DFT (LDA) run on trigonal InGaAsSb (P3m1, #156), P(As), 1 out of 9 finished: energy of substitution = 0.1 eV
DFT-PBEsol run on rhombohedral MnZnO3 (R32, #155), La(Mn), 1 out of 8 finished: energy of substitution = -2.3 eV
PBE+D3(BJ) run on WMoS2Te2 (P3m1), Sb substituting for Te (next to 3 Mo), 1 in 8 finished: energy of substitution = 0.9 eV
rev-vdW-DF2 run on tetragonal Ge2SiC (P-4m2, #115), Sb(Ge), 1 out of 16 (remark: doubtful: it includes the strain energy of another functional's geometry) finished: energy of substitution = 1.1 eV
DFT-PBEsol run on hexagonal dinickel germanide (P6_3/mmc, #194), Al(Ge), 1 out of 12 finished: energy of substitution = -0.6 eV
PBE+D3 run on trigonal InGa3Se3S (P3m1, #156), As(Se) (site 1 of 3), 1 out of 12 (remark: doubtful: it includes the strain energy of another functional's geometry) finished: energy of substitution = 1.4 eV
PET-OMat-S+D3(BJ) (machine-learned potential) run on tetragonal PbTiO3 (P4mm), In substituting for Pb, 1 in 6 finished: energy of substitution = 1.0 eV
PET-OMat-S (machine-learned potential) run on triclinic ordered Hf0.5Zr0.5N (P-1, #2), Pb(Zr), 1 out of 8 finished: energy of substitution = 6.5 eV
DFT-PBEsol run on InGaAlAs3 (P3m1), Si substituting for In, 1 in 4 (remark: doubtful) finished: energy of substitution = 0.8 eV
DFT-PBE run on orthorhombic Nb2CN (Imm2, #44), S(N), 1 out of 8 finished: energy of substitution = 0.9 eV
PET-OMAD-S (machine-learned potential) run on tetragonal La3Si2 (P4/mbm, #127), In(Si), 1 out of 12 finished: energy of substitution = 0.6 eV
DFT-r2SCAN run on HfZrC (Pmn21), W substituting for Hf, 1 in 8 finished: energy of substitution = 0.9 eV
PET-OMAD-S (machine-learned potential) run on orthorhombic ordered Ga0.75Al0.25P (Amm2, #38), N(P) (next to 4 Ga), 1 out of 16 finished: energy of substitution = 0.7 eV
DFT-PBE run on trigonal Co2AlSi2 (P-3m1, #164), Ni(Al), 1 out of 6 finished: energy of substitution = 1.2 eV
DFT-PBE run on LiAg2 (P-3m1), Cu substituting for Li, 1 in 9 finished: energy of substitution = 0.4 eV
DFT-r2SCAN run on orthorhombic PtCuAsS2 (Cmc2_1, #36), Sb(Pt), 1 out of 6 finished: energy of substitution = 2.2 eV
PBE+D3 run on rhombohedral B3N2P (R32, #155), C(N) (site 2 of 2), 1 out of 12 (remark: doubtful: it includes the strain energy of another functional's geometry) finished: energy of substitution = 3.3 eV
r2SCAN+rVV10 run on hexagonal NbWS2Te2 (P-6m2, #187), In(W), 1 out of 4 finished: energy of substitution = 2.9 eV
DFT-PBE run on rhombohedral CGe2Si5 (R3m, #160), As(Ge) (site 2 of 2), 1 out of 8 finished: energy of substitution = 0.0 eV
DFT-PBE run on tetragonal ordered Ge0.5Si2.5N4 (I-4, #82), Sb(Si) (site 2 of 2), 1 out of 10 finished: energy of substitution = 6.0 eV
SevenNet-0 (machine-learned potential) run on ZrCl3 (P63/mcm), Ta substituting for Zr, 1 in 6 (remark: doubtful: it includes the strain energy of another functional's geometry) finished: energy of substitution = 2.2 eV
DFT-r2SCAN run on tetragonal ThNi2B2C (I4/mmm, #139), Cu(Ni), 1 out of 10 finished: energy of substitution = 0.7 eV
DFT-PBE run on hexagonal CsBa2PI2 (P-6m2, #187), Te(I), 1 out of 8 (remark: doubtful: it includes the strain energy of another functional's geometry) finished: energy of substitution = 1.2 eV
DFT-PBEsol run on zinc aluminate spinel (Fd-3m, #227), Sn(Al), 1 out of 8 finished: energy of substitution = 6.3 eV
PET-OMat-S (machine-learned potential) run on AuZnGa (P31m), In substituting for Au (next to 6 Ga and 3 Zn), 1 in 9 finished: energy of substitution = 1.1 eV
DFT (LDA) run on Rb4HCl3 (P4/mmm), Se substituting for Cl (site 1 of 2), 1 in 12 (remark: doubtful: it includes the strain energy of another functional's geometry) finished: energy of substitution = 3.9 eV
DFT-PBEsol run on monoclinic Nb2AlN3 (C2/m, #12), O(N) (next to 3 Al and 3 Nb), 1 out of 18 finished: energy of substitution = -1.8 eV
DFT-PBEsol run on hexagonal VMoN2 (P-6m2, #187), Sn(Mo), 1 out of 8 finished: energy of substitution = 4.8 eV
PBEsol+D3 run on hexagonal RbMgBO3 (P6_3/mmc, #194), Ge(B), 1 out of 6 (remark: doubtful: it includes the strain energy of another functional's geometry) finished: energy of substitution = 4.4 eV
DFT-PBEsol run on vacancy-ordered double perovskite cesium platinum iodide, Al(Pt), 1 out of 4 finished: energy of substitution = -1.4 eV
DFT (LDA) run on herzenbergite (tin monosulfide), Cl(S), 1-in-16 doping, with +2.4% equibiaxial strain parallel to (100) (remark: doubtful: it includes the strain energy of another functional's geometry) finished: energy of substitution = 0.0 eV
PET-OMAD-S (machine-learned potential) run on rhombohedral BiRuO3 (R3c, #161), Ge(Bi), 1 out of 6 finished: energy of substitution = 0.4 eV